First-principles data

Cu2InGaO4 (P-3m1) | SevenNet-l3i5 (machine-learned potential) (remark: without LO-TO splitting) | highest phonon wavenumber at q = 0 (without LO–TO splitting) 692 cm-1